DFT results

According to PET-MAD-S 1.6 (machine-learned potential), ordered TiTa0.5Nb0.5Mo6 (I4/mmm, No. 139) has a transverse speed of sound in a polycrystal of 2.809 km/s and an elastic Debye temperature of 371.3 K.
At the PET-OMAD-S+D3(BJ) (machine-learned potential) level, ordered RhAl0.125Ga0.875 (R3, No. 146) shows a transverse speed of sound in a polycrystal of 2.504 km/s and an elastic Debye temperature of 353.6 K.
At the DFT-PBEsol level, ordered Hg0.5Zn0.5S0.75Se0.25 (Cm, No. 8) shows a transverse speed of sound in a polycrystal of 1.851 km/s and an elastic Debye temperature of 218.1 K.
According to DFT-r2SCAN, intermetallic Nb4VW3 (Cmmm, No. 65) has a transverse speed of sound in a polycrystal of 1.821 km/s and an elastic Debye temperature of 241.7 K.
At the PET-OMAD-S (machine-learned potential) level, scandium gallium aluminum phosphide (ScGaAlP3) (C222, No. 21) shows a transverse speed of sound in a polycrystal of 2.606 km/s and an elastic Debye temperature of 312.2 K.
According to PET-MAD-S 1.6 (machine-learned potential), Ba3SrS2H4 (Cm) has a transverse speed of sound in a polycrystal of 2.680 km/s and an elastic Debye temperature of 304.1 K.
According to MACE-MPA-0 (machine-learned potential), MgLa2FeSe3S3 (R3, No. 146) has a transverse speed of sound in a polycrystal of 1.477 km/s and an elastic Debye temperature of 176.6 K.
According to MACE-MPA-0 (machine-learned potential), ordered Ni3Si0.5Ge0.5 (Fm-3m, No. 225) has a transverse speed of sound in a polycrystal of 3.245 km/s and an elastic Debye temperature of 484.0 K.
At the DFT-PBEsol level, lanthanum manganese germanide (LaMn3Ge2) (P6_3/mmc, No. 194) shows a transverse speed of sound in a polycrystal of 2.568 km/s and an elastic Debye temperature of 335.5 K.
At the rigid-ion Morse (force field) level, calcium magnesium tin oxide (CaMgSn2O6) (R3, No. 146) shows a transverse speed of sound in a polycrystal of 3.512 km/s and an elastic Debye temperature of 504.4 K.
At the PET-MAD-S 1.6 (machine-learned potential) level, ordered YAs0.25P0.5Sb0.25 (Cmmm, No. 65) shows a transverse speed of sound in a polycrystal of 3.159 km/s and an elastic Debye temperature of 355.6 K.
According to DFT-PBEsol, intermetallic CoAgAl2 (P-3m1, No. 164) has a transverse speed of sound in a polycrystal of 3.088 km/s and an elastic Debye temperature of 425.6 K.
At the PET-OMat-S (machine-learned potential) level, Cr2In4Se7S (Cm) shows a transverse speed of sound in a polycrystal of 1.697 km/s and an elastic Debye temperature of 192.8 K.
According to PET-OMat-S (machine-learned potential), Ca4Ag3PdZn2 (C2) has a transverse speed of sound in a polycrystal of 1.852 km/s and an elastic Debye temperature of 215.3 K.
At the DFT-PBEsol level, Ag2HgSiS3Se (Cm, No. 8) shows a transverse speed of sound in a polycrystal of 1.707 km/s and an elastic Debye temperature of 203.1 K.
At the PET-OMAD-S (machine-learned potential) level, ordered Hf1.75Ti0.25Sn (C2/m, No. 12) shows a transverse speed of sound in a polycrystal of 2.052 km/s and an elastic Debye temperature of 249.4 K.